Calculated properties

## Ru5Pt intermetallic (P-62m), Au-on-Ru substitution (next to 3 Pt and 9 Ru), 1 in 30
SevenNet-l3i5 (machine-learned potential) results
substitution energy: 1.28 eV

## β-Mn3Al9Si, Mg-on-Mn substitution, 1 in 6
DFT-PBEsol results
remark: doubtful
substitution energy: 2.23 eV

## 4H(a)-tantalum diselenide, Nb-on-Ta substitution (site 1 of 3), 1 in 12
HSE06+D3(BJ) results
remark: doubtful: it includes the strain energy of another functional's geometry
substitution energy: -0.10 eV

## yttrium iron carbide YFeC (P42/mmc), La-on-Y substitution, 1 in 8
DFT-PBEsol results
substitution energy: 0.85 eV

## Cd3PCl3 (Pm), As-on-P substitution, 1 in 4
MACE-MPA-0+D3(BJ) (machine-learned potential) results
substitution energy: 0.12 eV

## BaPd3Ga2 intermetallic (P6/mmm), Cd-on-Ga substitution, 1 in 12
PET-OMAD-S (machine-learned potential) results
substitution energy: 0.74 eV

## HfZrBi intermetallic (Pnma), Mg-on-Bi substitution, 1 in 8
r²SCAN+SOC results
remark: doubtful: it includes the strain energy of another functional's geometry
substitution energy: 1.83 eV

## tin mercury selenide SnHg3Se4 (I-42m), Li-on-Hg substitution (site 2 of 2), 1 in 12
DFT-HSE06 results
substitution energy: -1.67 eV

## francium zinc telluride Fr2ZnTe2 (C2/c), Bi-on-Te substitution, 1 in 12
DFT-r2SCAN results
substitution energy: 2.20 eV

## magnesium ruthenium hydride Mg2RuH4 (Cmcm), Li-on-Mg substitution, 1 in 16
DFT-HSE06 results
remark: doubtful: the cell isn't fully relaxed
substitution energy: 1.14 eV

## Sc3In3AlN7 (R3m), Ti substituting for Sc (site 1 of 3), 1 in 9
DFT-r2SCAN results
substitution energy: 1.01 eV

## TaAu5 (Amm2), Mo substituting for Ta, 1 in 6
WC results
remark: doubtful: it includes the strain energy of another functional's geometry
substitution energy: 0.87 eV

## strontium lanthanum nickel oxide SrLaNiO4 (I4mm), Cd-on-Ni substitution, 1 in 5
DFT-HSE06 results
remark: doubtful: it includes the strain energy of another functional's geometry
substitution energy: 2.28 eV

## MgScPt (P31m), Cd substituting for Mg, 1 in 9
DFT-HSE06 results
substitution energy: 0.29 eV

## Mg2CuGaSe4 (I-42m), I substituting for Se, 1 in 20
PBEsol+D3(BJ) results
remark: doubtful: it includes the strain energy of another functional's geometry
substitution energy: 1.11 eV

## antiperovskite Ca3SnO (Pm-3m), As-on-Sn substitution, 1 in 8
DFT-PBEsol results
remark: doubtful
substitution energy: -0.23 eV